According to r2SCAN+rVV10, a slab model of the orthorhombic Pca21 ZrO2 (111) surface (free-standing, 5 cation layers) (polar axis ∥ c, surface O-to-F exchange (2 F per O) at a coverage of 4 exchanged O per 46 Å² on each face) (remark: not checked against measurements) has an energy of the crystal that it was cut from relative to the bulk monoclinic (P21/c) phase of 34.8 meV per cation, a vacuum level at the polarization's positive face minus that at its negative face of -0.69 eV and a change in ionisation energy from the bare film (from the bulk band edge, mean of both faces) of 1.43 eV.
According to PBEsol on r2SCAN+rVV10 geometries, a slab model of the orthorhombic Pca21 Hf0.5Zr0.5O2 (001) surface (free-standing, 5 cation layers) (polar axis along c, alternating Hf and Zr planes, clean surfaces labeled by the as-cut polarization) (remark: not checked against measurements) has an energy of the crystal that it was cut from relative to the bulk monoclinic (P21/c) phase of 55.8 meV per cation.
At the LDA on r2SCAN+rVV10 geometries level, a freestanding HfO2 membrane with (100) faces and 8 cation layers, derived from the tetragonal P42/nmc polymorph (indexed with a = 3.6 Å, b = 3.6 Å, c = 5.2 Å, 1 × (3 O → 2 N) per face per 37 Å² cell) (remark: not checked against measurements) shows an energy of the crystal that it was cut from relative to the bulk monoclinic (P21/c) phase of 114.6 meV per cation.